First-principles data

According to r²SCAN+rVV10, monoclinic C6H8CdClO3P in No. 15 has an elastic constant (C46) of -3.1 GPa.

According to r2SCAN, PdPt4Cu in P4/mmm has an elastic constant (C11) of 368 GPa, an elastic constant (C12) of 160 GPa, an elastic constant (C13) of 200 GPa, an elastic constant (C33) of 272 GPa, an elastic constant (C44) of 78.3 GPa and an elastic constant (C66) of 40.1 GPa.

According to r2SCAN, tetragonal Ag3MgPd4 in No. 139 has an elastic constant (C11) of 168 GPa, an elastic constant (C12) of 93.1 GPa, an elastic constant (C13) of 127 GPa, an elastic constant (C33) of 152 GPa, an elastic constant (C44) of 76.8 GPa and an elastic constant (C66) of 46.3 GPa.

At the r2SCAN level, Er2O2S in P-3m1 shows an elastic constant (C11) of 232 GPa, an elastic constant (C12) of 100 GPa, an elastic constant (C13) of 84.4 GPa, an elastic constant (C33) of 228 GPa, an elastic constant (C44) of 89.0 GPa and an elastic constant (C14) of 6.4 GPa.

According to r²SCAN+U, tetragonal FeO6Sb2 in No. 136 has an elastic constant (C11) of 256 GPa, an elastic constant (C12) of 161 GPa, an elastic constant (C13) of 138 GPa, an elastic constant (C33) of 409 GPa, an elastic constant (C44) of 95.2 GPa and an elastic constant (C66) of 189 GPa.

According to r2SCAN, K2UZrO6 in Fm-3m has an elastic constant (C11) of 316 GPa, an elastic constant (C12) of 70.6 GPa and an elastic constant (C44) of 63.5 GPa.

According to r2SCAN, monoclinic Cu2La2O5 in No. 12 has an elastic constant (C11) of 206 GPa, an elastic constant (C12) of 99.2 GPa, an elastic constant (C13) of 111 GPa, an elastic constant (C22) of 239 GPa, an elastic constant (C23) of 82.9 GPa and an elastic constant (C33) of 163 GPa.

According to r2SCAN, cubic AuCuInY in No. 216 has an elastic constant (C11) of 125 GPa, an elastic constant (C12) of 86.2 GPa and an elastic constant (C44) of 36.2 GPa.

At the r²SCAN+rVV10 level, C4H6Cl2CuN2O2 in Pc shows an elastic constant (C11) of 39.8 GPa, an elastic constant (C12) of 11.6 GPa, an elastic constant (C13) of 17.6 GPa, an elastic constant (C22) of 22.6 GPa, an elastic constant (C23) of 17.4 GPa and an elastic constant (C33) of 42.6 GPa.

According to r2SCAN, orthorhombic BaCu3 in No. 59 has an elastic constant (C11) of 115 GPa, an elastic constant (C12) of 35.3 GPa, an elastic constant (C13) of 20.4 GPa, an elastic constant (C22) of 69.8 GPa, an elastic constant (C23) of 40.6 GPa and an elastic constant (C33) of 79.3 GPa.

At the r2SCAN level, cubic RuTa2W in No. 225 shows an elastic constant (C11) of 499 GPa, an elastic constant (C12) of 153 GPa and an elastic constant (C44) of 107 GPa.

At the r2SCAN level, orthorhombic Ca2PtSi3 in No. 69 shows an elastic constant (C11) of 212 GPa, an elastic constant (C12) of 31.0 GPa, an elastic constant (C13) of 75.2 GPa, an elastic constant (C22) of 99.1 GPa, an elastic constant (C23) of 31.9 GPa and an elastic constant (C33) of 212 GPa.

According to r2SCAN, monoclinic Au8In3Sn in No. 8 has an elastic constant (C11) of 97.6 GPa, an elastic constant (C12) of 85.9 GPa, an elastic constant (C13) of 64.6 GPa, an elastic constant (C22) of 112 GPa, an elastic constant (C23) of 93.6 GPa and an elastic constant (C33) of 113 GPa.

According to r²SCAN+U, monoclinic O10SrV4 in No. 8 has an elastic constant (C11) of 173 GPa, an elastic constant (C12) of 87.4 GPa, an elastic constant (C13) of 57.1 GPa, an elastic constant (C22) of 268 GPa, an elastic constant (C23) of 69.3 GPa and an elastic constant (C33) of 108 GPa.

At the r2SCAN level, YRhAl4 in Cmcm shows an elastic constant (C11) of 187 GPa, an elastic constant (C12) of 46.9 GPa, an elastic constant (C13) of 76.1 GPa, an elastic constant (C22) of 193 GPa, an elastic constant (C23) of 64.8 GPa and an elastic constant (C33) of 143 GPa.

At the r²SCAN+U level, monoclinic CaO6V2Y in No. 7 shows an elastic constant (C11) of 304 GPa, an elastic constant (C12) of 148 GPa, an elastic constant (C13) of 123 GPa, an elastic constant (C22) of 290 GPa, an elastic constant (C23) of 117 GPa and an elastic constant (C33) of 339 GPa.

According to r²SCAN+rVV10, BiS in Pnma has an elastic constant (C44) of 34.5 GPa, an elastic constant (C55) of 19.3 GPa and an elastic constant (C66) of 18.2 GPa.

According to r2SCAN, orthorhombic AlB4W in No. 71 has an elastic constant (C11) of 621 GPa, an elastic constant (C12) of 150 GPa, an elastic constant (C13) of 108 GPa, an elastic constant (C22) of 600 GPa, an elastic constant (C23) of 137 GPa and an elastic constant (C33) of 426 GPa.

At the r²SCAN+rVV10 level, monoclinic Bi2In2Mg in No. 8 shows an elastic constant (C44) of 14.4 GPa, an elastic constant (C55) of 8.8 GPa, an elastic constant (C66) of 4.7 GPa, an elastic constant (C15) of 5.0 GPa, an elastic constant (C25) of 4.5 GPa and an elastic constant (C35) of 12.5 GPa.

According to r2SCAN, cubic AuRuY2 in No. 225 has an elastic constant (C11) of 147 GPa, an elastic constant (C12) of 88.9 GPa and an elastic constant (C44) of 40.1 GPa.

At the r²SCAN+U level, monoclinic CrO8P2Sb in No. 11 shows an elastic constant (C11) of 105 GPa, an elastic constant (C12) of 20.8 GPa, an elastic constant (C13) of 59.3 GPa, an elastic constant (C22) of 103 GPa, an elastic constant (C23) of 22.3 GPa and an elastic constant (C33) of 169 GPa.

At the r²SCAN+rVV10 level, Na2Sn2S3 in Cm shows an elastic constant (C44) of 18.4 GPa, an elastic constant (C55) of 14.8 GPa, an elastic constant (C66) of 17.6 GPa, an elastic constant (C15) of 1.0 GPa, an elastic constant (C25) of -4.6 GPa and an elastic constant (C35) of -4.5 GPa.

According to r²SCAN+U, monoclinic Cr3O5 in No. 15 has an elastic constant (C44) of 121 GPa, an elastic constant (C55) of 121 GPa, an elastic constant (C66) of 122 GPa, an elastic constant (C15) of 59.1 GPa, an elastic constant (C25) of 3.6 GPa and an elastic constant (C35) of -17.3 GPa.

According to r2SCAN, orthorhombic Ag2GeO4Sr in No. 23 (remark: elastically unstable) has an elastic constant (C11) of 163 GPa, an elastic constant (C12) of 67.9 GPa, an elastic constant (C13) of 65.2 GPa, an elastic constant (C22) of 124 GPa, an elastic constant (C23) of 55.6 GPa and an elastic constant (C33) of 120 GPa.